Calculated properties

Q: What does PBEsol + Boltzmann transport with a constant mean free path give for Mg2Pd (space group Fd-3m) (r2SCAN structure) (remark: the same calculation in r2SCAN missed its lab check)?
A: The ordinary weak-field Hall coefficient at 295 K (negative if electron-like) is -1.27 ×10⁻¹⁰ m³/C.

Task: estimate the HSE06 result for V_Al-Hf_Al in sapphire (aluminum oxide) (charge +1, spin 3/2, about C1 symmetry, nucleus: O with 4 Al at 1.85 to 2.09 Å, 2.31 Å from the atom with the most spin) (remark: the ground state is unsure).
Answer: net p spin on the atom (in its PAW sphere) 0.118 electrons

Task: estimate the ωB97M-V/SMD//B3LYP-D4 result for the combined attack of HF and H3O⁺ on B(OH)F–OSi(OH)3 with B–O bond rupture in water (molecular model of borosilicate glass) (3 further explicit waters, etchant at 1 mol/L, its parts already together, associative path) (remark: this method missed its lab check; no saddle was found, so a constrained structure stands in for it).
Answer: electronic energy of the third transition state relative to the separated reactants (B-O breaks) -47.7 kJ/mol

Q: What does PBE0-D3(BJ)/SMD//B3LYP-D4 give for the aqueous cleavage of the Si-O bond of Si-OH at a corner of the cube Si8O12, whose other corners bear H (a cluster model of SiO2) by water (helped by H3PO4) (3 further explicit waters, etchant at 1 mol/L, an alternative to the lowest path found, associative path) (remark: this method missed its lab check)?
A: The Gibbs energy barrier at 25 °C (largest rise from the reactants or any minimum reached first) is 80.1 kJ/mol.